First-principles data

## ZnTe (zinc telluride) in #216, (111) face, stepped cleavage, slab 21.2 Å thick, in-plane lattice vectors of 8.65 and 8.65 Å at 60° to each other, tellurium atom 0.03 Å deeper than the top atom of one face
r2SCAN results
remark: may depend on the slab's thickness
Bader charge: -0.51 e
shortest Te-Zn distance: 2.542 Å

## OH on the GaN(10-10) surface, terminated by F on the outermost Ga and H on the outermost N, one per atom, non-dissociative adsorption, θ = 1.01 nm⁻²
r2SCAN+rVV10 results
remark: a bond of the surface opens
deformation energy of the surface: 2.78 eV
deformation energy of the adsorbate: 0.00 eV
interaction energy of the deformed adsorbate and surface: -3.58 eV
nonlocal dispersion term of the adsorption energy: -0.12 eV
zero-point energy change on adsorption: 0.15 eV
highest harmonic wavenumber of the adsorbate: 3623 cm-1

## substitutional hydrogen on an oxygen site, H_O, in amorphous aluminum tin zinc oxide (Al:Sn:Zn = 1:2:4), q = +1, d(H–Sn) = 1.83 Å, d(H–Zn) = 2.24 Å, d_min(H···O) = 2.49 Å
r2SCAN results
remark: a learned potential made the glass; this method's wavenumbers just missed their lab check
highest harmonic wavenumber of H: 1323 cm-1
Bader charge of H: -0.43 e

## CH3CH(CH3)NC(CH2)NCH(CH3)CH3* → CH3CH(CH3)NC(CH2)NC(CH3)CH3* + H*, Al/Cu-terminated η2-CuAl(001), axes b < c < a
optB88-vdW//rev-vdW-DF2 results
remark: not checked against measurements
reaction energy (each species adsorbed separately): 0.50 eV

## wurtzite AlN co-doped with Li (12.5% of cation sites) and P (12.5% of cation sites), zero stress, single Al36Li6P6N48 SQS, homogeneous polarization switching via the nonpolar h-BN-like phase
r2SCAN+rVV10 results
mean travel of the anions relative to the cations: 1.129 Å
effective charge of an anion over its travel: -2.96 e

## HfZrO4 (hafnium zirconate) in #7, complex of tantalum substituting for hafnium and gallium substituting for hafnium, polar o-phase, (001) planes stacked Hf/Zr/Hf/Zr, q = -2
r2SCAN results
remark: such values missed their lab check
initial-state O 1s binding-energy shift from the perfect crystal (one atom 3.1 Å from the defect's centre, the lower in value of 2 sorts there): -0.59 eV
initial-state O 1s binding-energy shift from the perfect crystal (one atom 3.1 Å from the defect's centre, the higher in value of 2 sorts there): -0.17 eV
initial-state O 1s binding-energy shift from the perfect crystal (one atom 3.5 Å from the defect's centre): -0.21 eV
initial-state O 1s binding-energy shift from the perfect crystal (one atom 3.6 Å from the defect's centre): -0.80 eV
initial-state O 1s binding-energy shift from the perfect crystal (one atom 3.7 Å from the defect's centre): -0.35 eV
initial-state O 1s binding-energy shift from the perfect crystal (one atom 3.8 Å from the defect's centre): 0.10 eV

## amorphous oxide with a metal composition of In:Ga:Zn = 4:1:1, O atom (of a hydroxyl; neighbours Ga at 1.92 Å (which has 5 O), In at 2.08 Å (5 O); H at 0.980 Å; 0.98 Å from the defect) at interstitial H (charge +1; as a hydroxyl; nearest metals Zn at 2.3 Å, Ga at 2.5 Å, In at 2.6 Å, In at 3.4 Å and In at 3.4 Å)
r2SCAN with a full core hole results
remark: such values missed their lab check; a learned potential made the glass; includes a lasting rearrangement of the glass
shift of the onset of the O K-edge absorption (relative to the same atom without the defect): 2.11 eV
shift of the centroid of the O K-edge absorption (relative to the same atom without the defect): 1.14 eV

## polar orthorhombic (Pca21) Hf0.5Zr0.5O2 with Lu on 6.25% of the cation sites and compensating vacancies on 1.56% of the O sites, -2% biaxially strained (001) film, disorder represented by a single Hf15Zr15Lu2O63 SQS, concerted polarization flip along the tetragonal pathway
HSE06 on r2SCAN+rVV10 geometries results
calculated band gap (at the transition state): 5.36 eV

## InGaZnO4 (indium gallium zinc oxide) in #10, complex of the gallium vacancy and tungsten substituting for indium, cation-ordered structure, In site coordinated by 6 O, average distance 2.19 Å, total magnetic moment 2 μB for q = +2 and 1 μB for q = +1
DD-r2SCAN results
remark: such values missed their lab check
relaxation energy (charge +2, from the geometry of charge +1): 1.04 eV
Huang Rhys factor (charge +2, from the geometry of charge +1): 37
effective phonon energy (charge +2, along the +2/+1 configuration coordinate): 24 meV
relaxation energy (charge +1, from the geometry of charge +2): 1.35 eV
Huang Rhys factor (charge +1, from the geometry of charge +2): 40
effective phonon energy (charge +1, along the +2/+1 configuration coordinate): 30 meV

## amorphous In-Zn oxide (In:Zn = 1:3), O atom (bonded to 3 In and 1 Zn; 3.05 Å from the defect) at an O vacancy (charge +2; the missing O was bonded to 4 Zn; nearest metals Zn at 1.5 Å, Zn at 1.9 Å, Zn at 2.8 Å, Zn at 2.9 Å and Zn at 3.0 Å)
r2SCAN results
remark: not checked against measurements; a learned potential made the glass; includes a lasting rearrangement of the glass; without the cell's charged background, about 0.2 eV higher per unit of positive charge; with the core hole its sign may differ
initial-state O 1s binding-energy shift (relative to its element's mean in the defect-free film): 0.09 eV
initial-state O 1s binding-energy shift (relative to the same atom without the defect): -0.04 eV

## reaction Al(CH3)2Cl* → Al(CH3)2* + Cl* on Al-terminated γ-TiAl(110) precovered with 17.5 Al per nm², lateral cell area: 1.37 nm²
optB88-vdW//rev-vdW-DF2 results
remark: the same calculation in rev-vdW-DF2 missed its lab check on clean surfaces' barriers
energy of the transition state relative to the gas-phase reactant: -0.88 eV
energy of the transition state less that on the clean surface, both relative to the gas: 0.20 eV

## Y-substituted In2O3 (Ia-3, 1.56% of In atoms replaced, dopant density 4.8×10²⁰ cm⁻³), neutral dopants periodically arranged on sites of symmetry 2 with 6-fold oxygen coordination, undoped lattice constants from r2SCAN, SOC omitted
TASK on r2SCAN geometries results
remark: not checked against measurements
calculated band gap of the undoped host: 2.666 eV

## bare (0001)-oriented cobalt surface, C atom (bonded to 2 N, and to Co of the surface) of intact adsorbed 1,3-dimethylimidazol-2-ylidene, θ = 1.19 nm⁻²
RPBE ΔSCF on r2SCAN+rVV10 geometries results
remark: its lab check passed, but had no case like this
core-level C 1s binding energy (from the Fermi level, calibrated to one measured line): 285.55 eV

## Si0.5Ge0.5(100) in which the dimer Si carries OH and the dimer Ge carries H, alternating sides along the row, band of the Ge-H stretch of GeH bonded to Ge and two Si (one mode per cell) at the reacting site before the step O-H* + SiMe3(NMe2) → O-SiMe3* + HNMe2, A_cell = 1.2 nm²
PBEsol results
remark: one random arrangement of the alloy
mean length of the stretching bonds: 1.553 Å

## gas-phase formation of Nb(CH3O)2F3 and HF from Nb(CH3O)F4 and CH3OH by protonolysis
ωB97X-D3(BJ) results
activation entropy at 298 K and 1 bar (from separated reactants, singlet path): -172.8 J/(mol K)
zero-point contribution to the activation enthalpy (from separated reactants, singlet path): -2.1 kJ/mol

## HfSiO4 in I41/amd, F on O's site next to a vacancy of O, charge 0, spin 1/2, about Cs symmetry, nucleus: F with 2 Hf at 2.06 to 2.27 Å and 1 Si at 2.35 Å, part of the defect, 2.35 Å from the atom with the most spin
r2SCAN on HSE06 geometries results
remark: this charge is never the stable one
net spin on the atom (in its Voronoi cell): 0.063 electrons

## isolated W adatom on a pseudomorphic Ru monolayer on Ir(111)
RPBE results
remark: the same calculation in r2SCAN+rVV10 missed its lab check on metal adatoms; the added element's arrangement is assumed
adsorption energy from the free atom (negative if bound): -6.817 eV

## WF6 on Ge(100)(2×1) with a single SH and a single H on each dimer, the SH groups aligned on one side of the row, non-dissociative adsorption, θ = 0.78 nm⁻²
rev-vdW-DF2//r2SCAN+rVV10 results
remark: not checked against measurements; the gap nearly closes, so it's sensitive to the cell and method
adsorption energy (negative if bound): -0.27 eV

## isolated Na adatom on a 1T-PtSe2 monolayer
transition-state theory on r2SCAN+rVV10 results
remark: this method missed its lab check on barriers; may depend on the cell and k-mesh
rate per path of hopping in the easiest direction (25 °C): 3.2e+10 s⁻¹
rate per path of hopping in the easiest direction (100 °C): 7.7e+10 s⁻¹

## HCl-mediated splitting of the Hf–O bond in the Hf(OH)3-OSi(OH)3 cluster model of hafnium silicate in aqueous media, reactants plus 3 explicit H2O, preformed etchant complex conc. 1 M, incoming group attaches to the metal first
PBE0-D3(BJ)/SMD//B3LYP-D4 results
remark: this method missed its lab check; the metal has fewer neighbors than in many solids, so may react far more easily than its film; the metal may hold too few waters; ωB97M-V's barriers on metals are below measured ones; forms with a further bridge, which can be much lower, were left out
Gibbs energy barrier at 25 °C (largest rise from the reactants or any minimum reached first): 72.2 kJ/mol
log10 of the Eyring rate per bond in s⁻¹ (25 °C, 1 mol/L of preassociated etchant): 0.1

## SiO2 on Si3N4, Si atom (bonded to 4 O at 1.58 to 1.80 Å; 2.7 Å from the defect's centre; 3.3 Å into the amorphous SiO2 from the interface) at an O vacancy (charge +2; 5.2 Å into the amorphous SiO2 from the interface) in a stack
r2SCAN ΔSCF on HSE06 geometries results
remark: atoms' shifts narrowly missed their lab check; one small model of the interface; the frozen core made Si's shifts 12% too large in test molecules; not converged with the cell's size
core-level Si 2p binding-energy shift (relative to the same atom without the defect): 1.75 eV

## AlN(10-10) with 1 ML OH atop surface Al and 1 ML H atop surface N (one per site), band of the rock of CH3 bonded to N (mixed with the antisymmetric N-C stretch of CH3 bonded to N; the 3rd highest in wavenumber of 3 such; 6 modes per cell) at the reacting site after the step O-H* + Hf(NMe2)4 → O-Hf(NMe2)3* + HNMe2, A_cell = 0.9 nm²
PBEsol results
remark: not checked against measurements; the product may have lower forms; rough, from few k-points
infrared intensity (per cell, summed over both in-plane directions): 71 km/mol

## short-circuited TiB2(0001)/Zn0.67Mg0.33O(0001)/TiB2(0001) capacitor with a wurtzite film and B-terminated electrodes, 8 cation layers, cation-ordered alloy with the minority species in zigzag chains, AlB2-structured TiB2 strained into lattice match with the film, sharp-interface monodomain model
PBEsol with a finer k-mesh on r2SCAN+rVV10 geometries results
remark: the same calculation in r2SCAN+rVV10 missed its lab check; the electrode is strained by up to 7.3%; an electrode reconstructed; carriers spilled into the film in r2SCAN+rVV10, so barriers and fields reflect a pinned band edge, not the interface; includes any change in the interface's bonding
change in the electron barrier on polarization switching (pointing away from the electrode minus toward it): -2.07 eV

## β-Si3N4(0001) with 6.0 NH2 and 6.0 NH per nm², loss peak (mostly the N-H stretch of weakly hydrogen-bonded NH bonded to two Si) in the infrared difference spectrum (after less before, reacting groups only, field normal to the surface, 20 cm-1 line width) of the step N-H* + HfCl4 → N-HfCl3* + HCl, 1.5 nm² cell
r2SCAN+rVV10 results
remark: not checked against measurements; the product may have lower forms
infrared intensity lost (per cell, as that of one line of the same height): 32 km/mol

## clean Si-Co-Si trilayer-terminated CoSi2(111), surface Co atom (bonded to H and 7 Si, and to C of the adsorbate; 0.4 Å below the adsorbate-free surface's top heavy atom) beside reacted InMe3 (split into CH3In (on Co and Si), CH3 (on Co and Si) and CH3 (on Si)), θ = 0.91 nm⁻²
r2SCAN ΔSCF on r2SCAN+rVV10 geometries results
remark: its lab check passed, but had no case like this; other products may be lower
core-level Co 2p3/2 binding-energy shift (relative to the substrate's own line): -0.15 eV
initial-state part of the Co 2p3/2 shift (relative to the substrate's own line): 0.01 eV
final-state (screening) part of the Co 2p3/2 shift (relative to the substrate's own line): -0.16 eV

## rutile titania in #136, osmium substituting for titanium, spin-polarized, total moment 3 μB at charge state +1 and 2 μB at charge state 0
DD-r2SCAN results
remark: depends on the cell's size
mass-weighted displacement ΔQ between the charge states (+1/0): 2.02 amu^½ Å
largest displacement of an atom between the charge states (+1/0): 0.12 Å

## SiH2I2* → SiHI2* + H* on Br-precovered, Si-terminated TaSi2(10-12) (7.9 Br/nm²), lateral cell area: 1.53 nm²
optB88-vdW//rev-vdW-DF2 results
remark: not checked against measurements; the surface itself rearranges; an adsorbed state may be short-lived; it may split as it lands; the layer has a lower arrangement that the search missed; may include a further rebuilding of the surface
reaction energy (each species adsorbed separately): 0.65 eV

## (001) surface of SnF4, reaction Sn* + 4 F* + 4 CH3COOH(g) → Sn vacancy + Sn(CH3COO)4(g) + 4 HF(g) at a top Sn atom (originally bonded to 6 F), A = 1.65 nm² per surface cell
rev-vdW-DF2//r2SCAN+rVV10 results
remark: r2SCAN+rVV10 missed its lab check on which materials etch
overall reaction energy per atom removed: 2.75 eV

## gas-phase dissociation TeMePh → TeMe + Ph
ωB97M-V//ωB97X-D3(BJ) results
remark: not checked against measurements
bond dissociation energy at 0 K: 2.64 eV

## the aqueous cleavage of the Si-Si bond of SiHF2-SiH3 (a cluster model of silicon) by HF2⁻ with NH4⁺, 3 further explicit waters, etchant at 1 mol/L, its parts already together, associative path
ωB97M-V/C-PCM//B3LYP-D4 results
remark: this method missed its lab check
Gibbs energy barrier at 25 °C (largest rise from the reactants or any minimum reached first): 76.7 kJ/mol
log10 of the Eyring rate per bond in s⁻¹ (25 °C, 1 mol/L of preassociated etchant): -0.6

## Zr (zirconium) in #194, boron diffusing interstitially, B adjacent to 6 Zr at the highest saddle for diffusion parallel to the (001) plane
r2SCAN results
Bader charge of B: -2.06 e
Bader volume of B: 16.8 Å³

## the aqueous cleavage of the Al-N bond of AlF2(H2O)-NHAl(OH)2(H2O) (a cluster model of AlN) by HF with H3O⁺, 3 further explicit waters, etchant at 1 mol/L, its parts already together, a path on which the metal first binds the new group
PBE0-D3(BJ)/SMD//B3LYP-D4 results
remark: this method missed its lab check; includes the metal's uptake of water; the metal may hold too few waters; forms with a further bridge, which can be much lower, were left out
Gibbs energy of the reactant complex relative to the separated reactants (25 °C): -47.1 kJ/mol
Gibbs energy of the first transition state relative to the separated reactants (Al-F forms and H transfer, 25 °C): -35.7 kJ/mol
Gibbs energy of the intermediate relative to the separated reactants (with the bond whole and a new group other than water on the metal, 25 °C): -63.1 kJ/mol
Gibbs energy of the second transition state relative to the separated reactants (Al-N breaks, 25 °C): -12.3 kJ/mol
Gibbs energy of the product complex relative to the separated reactants (25 °C): -125.2 kJ/mol